According to DFT-r2SCAN, CuZn2GaTe4 (I-4) has an energy of formation of -0.45 eV/atom. According to r2SCAN+rVV10, Ag2BeSnS4 (#121) has an energy of formation of -0.51 eV/atom. At the DFT-r2SCAN level, Fe2TiAl (#225) shows an energy of formation of -0.26 eV/atom. At the DFT-r2SCAN level, AgZn2GaSe4 (I-42m) shows an energy of formation of -0.69 eV/atom.